Calculated properties

Ag2Cu4AsPS8 (Pm) / PET-OMat-S (machine-learned potential) / isotropic shear modulus μ (Hill approximation): 20.84 GPa / Hill-averaged Young's modulus: 56.63 GPa / Γ-point frequency of the computational cell's topmost phonon branch: 452.1 cm^-1 / E_mix (ref. AgCu2PS4 and AgCu2AsS4, both Pmn21): 2.286 meV atom⁻¹ / ν_H: 0.359 / longitudinal wave velocity of the polycrystalline aggregate: 4.606 km/s
Ru2Rh2Co3(11-20) (No. 160), 3.9 Å film / r2SCAN (remark: doubtful) / work function φ: 4.4 eV
Ta5Mo (P-3m1), (10-10) surface, 12.0 Å film / EAM (force field) / specific surface energy: 2.5 J m⁻²
Rb2KRhF6 (Fm-3m), Ag substituting for K, 1 in 4 / PBEsol / substitution energy E_sub: 4.0 eV
Nb7WCo16 (P-43m) / r²SCAN+rVV10 / N(E) within ~0.4 eV of E_F: 1.447 states/eV per atom
tetragonal Pt3Al (No. 127), Au_Pt (site 2 of 3), 1 in 24 / MACE-MPA-0 (machine-learned potential) / substitution energy E_sub: 0.6 eV
V5Mo7 (C2/m) / PBEsol / atomic volume: 14 Å^3/atom
Y4IrAg3(1 1 0) (No. 123), 12.4 Å film / r2SCAN / work function φ: 3.4 eV
Pd8Si2S (No. 12) / r2SCAN / atomic volume: 15 Å^3/atom
TaFe4Al3 (P4/mmm), (110) surface, 6.2 Å film / PBEsol / work function φ: 4.8 eV
SrTl2O2 (No. 166), sheet, 1 layer / vdW-DF3-opt2 / CBM depth below vacuum: 3.1 eV
ordered TlTa0.5Nb0.5OBr4 (No. 1) / rev-vdW-DF2 / computed band gap: 1.1 eV
TaNb2Fe8Al (No. 156), Cu_Fe (site 2 of 4), 1 in 24 / PBEsol / substitution energy E_sub: 0.6 eV
IrAu2Zn5 (I4/mmm), (100) surface, 8.0 Å film / SOGGA (remark: doubtful: the cells may differ in a second way, such as a distortion that only some of them made, so their differences needn't come from the stated change) / work function φ: 4.2 eV
Mn2SnS6 (No. 12) / HSE06 / computed band gap: 0.5 eV
Sr4Ag3AuBi4 (No. 215) / HSE06 / atomic volume: 31 Å^3/atom
HfSn2GeO8 (Immm), neutral Ge-on-Sn antisite, 24-atom cell / PBEsol / median of the optical transition energies: 7.955 eV
ZrRh5Al4, (101) film, about 9 Å thick (on the ordered crystal's own axes), with In for the outermost Al / optPBE-vdW / work function φ: 4.2 eV
UIrGa5 (No. 123) / PBEsol+SOC / N(E) within ~0.4 eV of E_F: 0.821 states/eV per atom
Mg4PtPdGe2(11-20) (No. 187), 6.6 Å film / r2SCAN / specific surface energy: 1.0 J m⁻²
BaGaGeH (P3m1), (11-20) surface, 10.8 Å film / HSE06 / IP: 3.8 eV
AuCu3-type UAl3 / LDA (VWN) (remark: not the ground state; doubtful) / mean Fermi velocity ⟨v_F⟩: 1.931 10⁵ m/s
SrPdAg4 (No. 216), V_Ag⁰, 24-atom cell / PBEsol / N(E) within ~0.4 eV of E_F: 0.308 states/eV per atom
MgNb2Ir3 (P4/mmm) / r2SCAN / lattice parameter along the a axis: 2.951 Å / cell parameter along the c axis: 10.78 Å / ρ: 13.92 g/cc / average nearest-neighbor distance ⟨d_NN⟩: 2.728 Å / separation of the closest pair of atoms: 2.703 Å
ordered Hg0.6Mg0.4S0.8Se0.2 (No. 44) / PBEsol / formation enthalpy: -0.6 eV/atom
minium (Pb3O4), Ge_Pb (6-fold site), 1 in 12 / HSE06 / computed largest energy gap near the Fermi level: 2.057 eV / computed occupied-unoccupied gap: 2.057 eV; vs measured: Pb3O4 (P42/mbc): band gap 2.1 eV (n-type)
ordered InP0.4Sb0.6(0 1 0) (No. 71), 11.5 Å film / HISS / computed band gap: 0.0 eV
ordered In0.2Ga0.8P0.5Sb0.5 (No. 8), P_In⁰ (next to 2 P and 2 Sb), 40-atom cell / HSE06 / computed largest energy gap near the Fermi level: 0.272 eV / computed occupied-unoccupied gap: 0.272 eV
Ti5MnPt6 (Immm) / SevenNet-0 (machine-learned potential) / atomic volume: 16 Å^3/atom
ordered Mg0.25Cd0.75S0.375Se0.625 (No. 8), Sb_Mg (site 1 of 2), 1 in 4 / HSE06 (remark: doubtful: the moment doesn't fit the electron count, so bands are partly filled on this k-mesh) / computed largest energy gap near the Fermi level: 0.268 eV / computed occupied-unoccupied gap: 0.000 eV / total spin moment per cell: 0.500 Bohr magnetons / maximum local spin moment: 0.230 Bohr magnetons
ordered MoS0.5SeTe0.5 (No. 8), sheet, 3 layers / r²SCAN+D3(BJ) / average electron effective mass: 0.61 m_0
GaSbO4 (C2/m) / MACE-MPA-0+D3(BJ) (machine-learned potential) / formation enthalpy: -1.7 eV/atom